G0W0@ωB97X-D3(BJ)//ωB97X-D3(BJ) predicts that gaseous Ca(OH)2 (name: dihydroxocalcium) has a binding energy of occupied level 1, counted from the highest, with levels of like energy grouped of 10.0 eV.
HSE gives a Ga-site vacancy with 3 H atoms added, near the interface of Al<sub>2</sub>SiO<sub>5</sub> on (0001) GaN (d = 3.5 Å into GaN, interface 1: Ga-polar GaN(0001)/Al<sub>2</sub>SiO<sub>5</sub>) (remark: one site in one model; the defect moves or rebonds away from this site; includes a wider rearrangement of the stack; not checked against measurements) a passivation reaction energy relative to H<sub>2</sub> molecules, with the Fermi level at GaN midgap (negative if exothermic) of -6.13 eV.
LC-ωPBE-D3(BJ)/SMD//B3LYP-D4 predicts that the aqueous cleavage of the Si-O bond of Si(OH)2-O in the ring Si(OH)2O(SiH2O)3 (a cluster model of SiO2) by OH⁻ with N(CH3)4⁺ (3 extra explicit H2O, [preassociated etchant] = 1 M, associative mechanism) (remark: this method missed its lab check; the change with temperature is unreliable) has a log10 of the reaction rate per bond in 1/s from the Eyring equation at 80 °C with the preassociated etchant complex at 1 M of 4.4.
r²SCAN gives Zn dissolved in hexagonal tantalum nitride TaN (P-6m2) (Δμ<sub>i</sub> ≤ 0 and vacancy E<sub>f</sub> ≥ 0 as the only bounds on the rich limits, no limits from other compounds) (remark: not checked against measurements) an equilibrium E<sub>a</sub> for interstitial diffusion from the ground-state site, Ta-rich of 8.42 eV and an equilibrium E<sub>a</sub> for interstitial diffusion from the ground-state site, N-rich of 11.07 eV.
HSE06 on r²SCAN+rVV10 geometries gives an unsupported (100) nanosheet comprising 6 cationic layers of antipolar Pbca-Hf<sub>0.5</sub>Zr<sub>0.5</sub>O<sub>2</sub> (planes indexed in a 10.0 × 5.2 × 5.1 Å lattice, alternating hafnium and zirconium planes, oxygen adatoms bound as peroxide at 2 per 27 Å² on each face) (remark: not checked against measurements; the k-mesh can miss a band edge) an ionization energy averaged over both surfaces of 8.82 eV, an E<sub>vac</sub> − E<sub>CBM</sub> averaged over both faces of 4.63 eV and a calculated band gap E<sub>g</sub> (counting any surface states) of 4.18 eV.
rev-vdW-DF2//r²SCAN+rVV10 predicts that the reaction TiCl4 → TiCl3* + Cl* (dissociative adsorption) on Ru(0001) with O adatoms occupying one in four hcp hollows in a (2×2) array (surface supercell of 1.01 nm²) (remark: r2SCAN+rVV10 missed its lab check on barriers; the product has a lower form; the saddle may be that of another motion) has a reverse reaction barrier of 0.10 eV.
r²SCAN + T-matrix and Boltzmann transport gives Cu<sub>C</sub> in 3C-SiC (F-43m) (q = +2, S = 1/2, n<sub>def</sub> = 1 × 10²⁰ cm⁻³, no scattering by free electrons or holes) (remark: this method missed its lab check on dopants that give free carriers; leaves out scattering by the defect's spin or reorientation; rough, as its electronic state depends on the k-points) an average phonon-defect scattering rate at 2 THz due to the mass difference only of 0.25 ns⁻¹, an average phonon-defect scattering rate at 3 THz due to the mass difference only of 1.6 ns⁻¹, an average phonon-defect scattering rate at 4 THz due to the mass difference only of 7.1 ns⁻¹, an average phonon-defect scattering rate at 6 THz due to the mass difference only of 110 ns⁻¹, an average phonon-defect scattering rate at 8 THz due to the mass difference only of 130 ns⁻¹ and an average phonon-defect scattering rate at 12 THz due to the mass difference only of 53 ns⁻¹.
HSE predicts that Ag<sub>Al</sub> in aluminum antimonide AlSb (remark: a further charge may be stable) has a maximum stable charge state of 0.00 e and a lowest stable defect charge state of -2 e.
r²SCAN molecular dynamics gives one impact of a neutral 50 eV Ar atom on clean (-111) surface of monoclinic HfO<sub>2</sub> (incidence at 30° to the normal, projectile path 0.55 Å from Hf 1.2 Å under the surface top and 1.68 Å from O 0.6 Å under the surface top, 0 K slab, depths from the highest atom of the host, negative above it) (remark: one trajectory, not a mean) an E<sub>k</sub>(slab) after 0.8 fs of 0.00 eV, an E<sub>k</sub>(slab) after 5 fs of 0.00 eV, an E<sub>k</sub>(slab) after 9.2 fs of 0.00 eV, an E<sub>k</sub>(slab) after 13.4 fs of 0.01 eV, an E<sub>k</sub>(slab) after 17.7 fs of 0.16 eV and an E<sub>k</sub>(slab) after 22.9 fs of 5.70 eV.
rev-vdW-DF2 gives splitting of Mo(PF<sub>3</sub>)<sub>6</sub>* into Mo(PF<sub>3</sub>)<sub>5</sub>* and PF<sub>3</sub>* on the (110) face of molybdenum with preadsorbed iodine at 3.4 × 10¹⁴ cm⁻² (A = 1.75 nm²) (remark: this method puts whole depositions too far uphill; a ligand is bound by another atom than usual; an adsorbed state may be short-lived) a reaction energy at infinite separation of the adsorbed species of -1.91 eV.
HSE predicts that the Ge<sub>Zr</sub>-Ge<sub>Zr</sub> complex in monoclinic ZrO<sub>2</sub> (P2<sub>1</sub>/c) (charge +1, spin 1/2, about Ci symmetry, nucleus: Zr with 7 O at 2.03 to 2.44 Å, 3.92 Å from the atom with the most spin, mean of 2 alike) has a quadrupolar coupling constant of ⁹¹Zr of -39.1 MHz, an EFG asymmetry (V<sub>xx</sub> − V<sub>yy</sub>)/V<sub>zz</sub> of 0.14 and a N↑ − N↓ in the atom's Voronoi cell of 0.000 electrons.
r²SCAN+rVV10 predicts that the etch step (*Ge)3GeBr + H2O(g) → (*Ge)2GeBr(OH) + *GeH (H2O breaking the Ge-Ge back bond) on Ge(111) covered by 1 ML H (one per top Ge atom) (cell area 1.25 nm²) (remark: not checked against measurements) has an adsorption energy of the unreacted molecule (negative = exothermic) of -0.21 eV and a reaction energy from the separated reactants to the product of 0.84 eV.